DFT-HSE06 run on SnPbS2 [R3m, #160], wavelength: 248 finished: refractive index n at 248 nm from the HSE06 band structure = 1.93, birefringence at 248 nm from the HSE06 band structure = 0.105
DFT-HSE06 run on Ga4CuAs3Se2 [I-4m2, #119], wavelength: 248 finished: refractive index n at 248 nm from the HSE06 band structure = 3.25, birefringence at 248 nm from the HSE06 band structure = 0.073